First-principles data

An O atom (bonded to 2 Ga and 1 Zn; 3.61 Å from the defect) at an O vacancy holding one H (charge +1; as H on metal; the missing O was bonded to 3 Ga and 1 Zn; nearest metals Ga at 1.8 Å, Ga at 2.0 Å, Ga at 2.4 Å, Zn at 2.6 Å and Ga at 3.6 Å) in non-crystalline In–Ga–Zn oxide with [In]:[Ga]:[Zn] = 1:4:1 was studied in r2SCAN meta-GGA (remark: such values missed their lab check; a learned potential made the glass), where its oxygen-17 quadrupolar coupling C_Q equals -4.48 MHz and its EFG tensor asymmetry equals 0.85.